SrAgPoF (P4/nmm)
functional: r²SCAN
mean electron effective mass: 0.18 electron masses

hexagonal CaPdTe (P63mc, no. 186)
functional: r²SCAN
mean Bader charge (Ca): 1.46 e
mean Bader charge (Pd): -0.66 e
mean Bader charge (Te): -0.80 e

rhombohedral LaNiCu2Al4 (R-3m, no. 166)
functional: r²SCAN
interband ε2 (3 eV): 13
interband ε2 (5 eV): 7.4

tetragonal BaMg2In2 (P4/mmm, no. 123)
functional: r²SCAN
quadrupole coupling size (Mg): 7.97 MHz
highest NQR line (Mg): 2.35 MHz
field gradient Vzz (In): 5.59 ×10²¹ V/m²
field gradient's asymmetry (In): 0.00
quadrupole coupling size (In): 104 MHz
highest NQR line (In): 17.4 MHz

GeF2 (P212121)
functional: r2SCAN+rVV10
bulk over shear modulus: 1.66
longitudinal sound speed: 2.96 km/s
transverse sound speed: 1.71 km/s
mean sound speed: 1.90 km/s
Debye temperature: 228 K
minimum lattice thermal conductivity: 0.58 W/(m K)

Ba2CaSi2O6 (R-3m)
functional: r²SCAN
volume: 16.5 Å³ per atom

tetragonal CaLa2P2 (P4/mbm, no. 127)
functional: r2SCAN+rVV10
formation energy: -1.44 eV per atom

monoclinic C13H16S5 (P21, no. 4)
functional: r2SCAN+rVV10
electron mass (along b): 1.4 m_e

rhombohedral Mn(OH)F (R3m, no. 160)
functional: HSE
calculated band gap: 4.02 eV

cubic OsAl (Pm-3m, no. 221)
functional: r²SCAN
electrons per atom (filled shells, Os 5d): 7.3
band centre from the Fermi level (filled shells, Os 5d): -2.47 eV
electrons per atom (filled shells, Al 3p): 2.1
band centre from the Fermi level (filled shells, Al 3p): -4.26 eV

tetragonal V3Mo2Ru (P4/mmm, no. 123)
functional: r²SCAN
mean Bader charge (V): 0.81 e
mean Bader charge (Mo): -0.61 e
mean Bader charge (Ru): -1.20 e

monoclinic NiRu3As4 (Pm, no. 6)
functional: r²SCAN
electrons per atom (filled shells, As 4p): 3.4
band centre from the Fermi level (filled shells, As 4p): -4.59 eV

orthorhombic Mn2Si (Immm, no. 71)
functional: r²SCAN
log moment slope with log volume: 1.41
hydrostatic bulk modulus: 83.8 GPa

K3Yb(PO4)2 (C2/m)
functional: r²SCAN
other spins edge below the valence band top: 0.23 eV
other spins edge above the conduction band bottom: 4.60 eV

orthorhombic PbHfO3 (Pbam, no. 55)
functional: r²SCAN
energy above hull: 19 meV/atom
cohesive energy: 6.30 eV/atom
density: 10.22 g/cm³
formation energy with spin-orbit coupling: -2.695 eV/atom

Nb2CS2 (R-3m)
functional: r2SCAN+rVV10
unscreened plasma energy of free electrons: 3.97 eV
least unscreened plasma energy over polarisations: 1.82 eV
lowest plasmon: 22.16 eV
sunlight absorbed by an opaque piece: 54 %
daylight through a 10 nm film: 42 %
width of hyperbolic range: 0.83 eV